First-principles data

We ran HSE06 on a Si dopant on an O site (SiO) in HfZrO4 (hafnium zirconium oxide) (P-1) (at the 2i position of the ordered alloy, a site surrounded by 1 Hf, 2 Zr and 1 O atoms at 2.20 Å on average) and found that its dNN(Si–O) at q = 0 is 1.76 Å, its Si dopant offset from the lattice site at q = 0 is 1.30 Å, its dNN(Si–Zr) at q = -2 is 2.41 Å and its Si dopant offset from the lattice site at q = -2 is 1.08 Å. When a Si dopant on a Li site (SiLi) in ferroelectric LiNbO3 (R3c) is calculated with r²SCAN, the dNN(Si–O) at q = +3 is 1.79 Å, the Si dopant offset from the lattice site at q = +3 is 0.21 Å, the dNN(Si–O) at q = +2 is 1.77 Å and the Si dopant offset from the lattice site at q = +2 is 0.22 Å. We ran DD-RSH-CAM on interstitial Si in YAG (Y3Al5O12) (Ia-3d) and found that its dNN(Si–O) at q = +4 is 1.59 Å, its dNN(Si–O) at q = +2 is 1.64 Å and its dNN(Si–O) at q = 0 is 1.69 Å.